First-principles data

At the r2SCAN level, ZrCuSi2 (#129) shows a phonon energy at 50% accumulation of the 77 K electrical resistivity of 21 meV.
At the r2SCAN level, SrPt2Si (#180) shows a phonon energy at 50% accumulation of the 77 K electrical resistivity of 9.2 meV.
According to r2SCAN, Y4Rh9Ge5 (R-3m) has a phonon energy at 50% accumulation of the 77 K electrical resistivity of 10 meV.
According to r2SCAN, BaPdGe3 (#107) has a phonon energy at 50% accumulation of the 77 K electrical resistivity of 12 meV.
At the r2SCAN level, La3Pt2CuIn3 (#189) shows a phonon energy at 50% accumulation of the 77 K electrical resistivity of 9.5 meV.
At the r2SCAN level, BiPtTe (P213) shows a phonon energy at 50% accumulation of the 77 K electrical resistivity of 8.1 meV.
At the PBEsol + SOC level, Rh3Zn2Sn (#164) shows a phonon energy at 50% accumulation of the 77 K electrical resistivity of 14 meV.
At the r2SCAN level, Ti4CO (I41md) shows a phonon energy at 50% accumulation of the 77 K electrical resistivity of 24 meV.
According to r2SCAN, V2B3 (Cmcm) has a phonon energy at 50% accumulation of the 77 K electrical resistivity of 34 meV.
According to r2SCAN, LaAl (#63) has a phonon energy at 50% accumulation of the 77 K electrical resistivity of 11 meV.
At the r2SCAN level, Ir2ZrIn (#139) shows a phonon energy at 50% accumulation of the 77 K electrical resistivity of 12 meV.
At the r2SCAN level, Sc2InN (#194) shows a phonon energy at 50% accumulation of the 77 K electrical resistivity of 12 meV.
According to PBEsol + SOC, full-Heusler MgPd2Sb has a phonon energy at 50% accumulation of the 77 K electrical resistivity of 6.2 meV.
According to r2SCAN, ScMo (#129) has a phonon energy at 50% accumulation of the 77 K electrical resistivity of 19 meV.
According to r2SCAN, TiW3 (P4/mmm) has a phonon energy at 50% accumulation of the 77 K electrical resistivity of 17 meV.
According to r2SCAN, Cu3Au-type TiIr3 has a phonon energy at 50% accumulation of the 77 K electrical resistivity of 17 meV.
According to PBEsol + SOC, Pt5TlSi (#123) has a phonon energy at 50% accumulation of the 77 K electrical resistivity of 8.7 meV.
According to r2SCAN, Ni2In3 (#164) has a phonon energy at 50% accumulation of the 77 K electrical resistivity of 14 meV.
According to PBEsol + SOC, Y3Au2 (#127) has a phonon energy at 50% accumulation of the 77 K electrical resistivity of 8.2 meV.
According to r2SCAN, Zr6CoAs2 (#189) has a phonon energy at 50% accumulation of the 77 K electrical resistivity of 15 meV.
At the r2SCAN level, Y5Ge4 (Cmce) shows a phonon energy at 50% accumulation of the 77 K electrical resistivity of 12 meV.
At the r2SCAN level, Zr2NiAs (#11) shows a phonon energy at 50% accumulation of the 77 K electrical resistivity of 17 meV.
According to r2SCAN, IrSb (P63/mmc) has a phonon energy at 50% accumulation of the 77 K electrical resistivity of 6.7 meV.
According to r2SCAN, Hf4Al3 (#191) has a phonon energy at 50% accumulation of the 77 K electrical resistivity of 14 meV.